DFT results

Q: What does PBEsol give for a neutral vacancy on the Sb sublattice (VSb) in magnesium antimonide (C2/m) (-2% biaxial strain in the (10-10) plane, 30-atom supercell)?
A: The mean outward shift of the defect site's first shell of neighbours is -0.112 Å and the largest shift of a host atom is 0.463 Å.

Q: What does r2SCAN give for a neutral vacancy on the Si sublattice (VSi) (site 2 of 2) in HfSnGe2Si2N8 (P1) (28-atom simulation cell)?
A: The mean outward shift of the defect site's first shell of neighbours is 0.284 Å and the largest shift of a host atom is 0.421 Å.

Q: What does PBE+D3(BJ) give for a neutral Te vacancy (site 2 of 2) in Mo4S3Se3Te2 (Pm) (24-atom cell)?
A: The mean outward shift of the defect site's first shell of neighbours is -0.060 Å and the largest shift of a host atom is 0.082 Å.

Task: estimate the PBE result for a neutral vacancy on the Ti sublattice (VTi) in tetragonal perovskite barium titanate (-2.4% biaxial strain in the (001) plane, 30-atom supercell).
Answer: mean outward shift of the defect site's first shell of neighbours 0.228 Å and largest shift of a host atom 0.583 Å

Task: estimate the PBEsol result for a neutral vacancy on the Ge sublattice (VGe) in CoNi3GeSi3 (Pm) (32-atom simulation cell).
Answer: mean outward shift of the defect site's first shell of neighbours -0.043 Å and largest shift of a host atom 0.127 Å

Task: estimate the PBEsol result for a neutral vacancy on the Ga sublattice (VGa) (site 6 of 6) in Ga6P2AsSb3 (P3m1) (36-atom simulation cell).
Answer: mean outward shift of the defect site's first shell of neighbours -0.486 Å and largest shift of a host atom 2.019 Å

Q: What does PBEsol give for a neutral Ge vacancy in SnGeSe4 (I-4) (under +0.8% of biaxial strain in the (001) plane, 30-atom cell)?
A: The mean outward shift of the defect site's first shell of neighbours is -0.608 Å and the largest shift of a host atom is 0.894 Å.

Task: estimate the r2SCAN+rVV10 result for a neutral Te vacancy in PtTe (R-3m) (28-atom cell).
Answer: mean outward shift of the defect site's first shell of neighbours -0.005 Å and largest shift of a host atom 0.257 Å

Q: What does PBE give for a neutral V-on-Cr antisite in Cr2V2O7 (C2/m) (33-atom cell)?
A: The mean outward shift of the defect site's first shell of neighbours is 0.003 Å and the largest shift of a host atom is 0.059 Å.

Q: What does PBE give for a neutral Si vacancy (site 1 of 2) in HfZrSi2O8 (I-4) (24-atom cell)?
A: The mean outward shift of the defect site's first shell of neighbours is 0.212 Å and the largest shift of a host atom is 0.223 Å.

Task: estimate the PBE+D3(BJ) result for a neutral Se-on-S antisite in WSSe (P-6m2) (24-atom cell).
Answer: mean outward shift of the defect site's first shell of neighbours 0.026 Å and largest shift of a host atom 0.027 Å

Task: estimate the LDA result for a neutral Zr-on-Ni antisite (next to 1 Hf, 4 Sn and 3 Zr) in HfZrNi2Sn2 (R3m) (24-atom cell).
Answer: mean outward shift of the defect site's first shell of neighbours 0.154 Å and largest shift of a host atom 0.210 Å

Task: estimate the r2SCAN result for a neutral vacancy on the Th sublattice (VTh) in zircon-type thorium silicate (36-atom simulation cell).
Answer: mean outward shift of the defect site's first shell of neighbours 0.098 Å and largest shift of a host atom 0.121 Å

Task: estimate the PBE result for a neutral vacancy on the Al sublattice (VAl) (site 2 of 3) in InAlPAs (Pm) (24-atom simulation cell).
Answer: mean outward shift of the defect site's first shell of neighbours -0.257 Å and largest shift of a host atom 0.495 Å

Q: What does PBE give for a neutral vacancy on the N sublattice (VN) in TiHfCN (R3m) (28-atom simulation cell)?
A: The mean outward shift of the defect site's first shell of neighbours is 0.075 Å and the largest shift of a host atom is 0.111 Å.

Task: estimate the PBEsol result for a neutral vacancy on the Sn sublattice (VSn) (next to 3 Se and 3 Te) in Sn3Se2Te (P-3m1) (24-atom simulation cell).
Answer: mean outward shift of the defect site's first shell of neighbours -0.007 Å and largest shift of a host atom 0.209 Å

Q: What does PBE give for a neutral Sn vacancy in NbSnS2 (P63/mmc) (32-atom cell)?
A: The mean outward shift of the defect site's first shell of neighbours is -0.031 Å and the largest shift of a host atom is 0.032 Å.

Task: estimate the PBE result for a neutral Mn vacancy in MnGeO3 (R3c) (40-atom cell).
Answer: mean outward shift of the defect site's first shell of neighbours 0.079 Å and largest shift of a host atom 0.247 Å

Task: estimate the PBEsol result for a neutral C vacancy in Ge5Si2C (P3m1) (32-atom cell).
Answer: mean outward shift of the defect site's first shell of neighbours -0.208 Å and largest shift of a host atom 1.421 Å

Q: What does r2SCAN give for a neutral vacancy on the Pd sublattice (VPd) in Heusler LiPd2Ge (32-atom simulation cell)?
A: The mean outward shift of the defect site's first shell of neighbours is -0.158 Å and the largest shift of a host atom is 0.332 Å.

Q: What does PBEsol give for a neutral Cd vacancy in CdHgTe2 (P3m1) (36-atom cell)?
A: The mean outward shift of the defect site's first shell of neighbours is -0.297 Å and the largest shift of a host atom is 0.349 Å.

Q: What does PBEsol give for a neutral Se vacancy (site 3 of 4) in Al2Se3 (R3) (40-atom cell)?
A: The mean outward shift of the defect site's first shell of neighbours is -0.280 Å and the largest shift of a host atom is 0.298 Å.

Task: estimate the PBEsol result for a neutral Si-on-Ni antisite in Mn3Ni2Si (Fd-3m) (24-atom cell).
Answer: mean outward shift of the defect site's first shell of neighbours -0.008 Å and largest shift of a host atom 0.084 Å

Task: estimate the PBEsol result for a neutral vacancy on the Cu sublattice (VCu) in TiCuAl2 (P4/mmm) (32-atom simulation cell).
Answer: mean outward shift of the defect site's first shell of neighbours -0.036 Å and largest shift of a host atom 0.069 Å